[HSE06 ΔSCF on r2SCAN geometries] low-density a-InGaZnO₄ model with ρ = 4.75 g·cm⁻³, Ga atom (neighbours O at 1.95, 1.99 and 2.02 Å; H at 1.56 and 1.85 Å; nearest metal Ga at 2.94 Å; 1.56 Å from the defect) at an O vacancy holding two H (charge 0; as two H on metals; the missing O was bonded to 1 Ga and 2 Zn; nearest metals Ga at 1.8 Å, Zn at 2.0 Å, Zn at 2.8 Å, In at 2.9 Å and Ga at 3.7 Å) (remark: not checked against measurements; a learned potential made the glass): core-level Ga 2p binding-energy shift (relative to its element's mean in the defect-free film) = -0.01 eV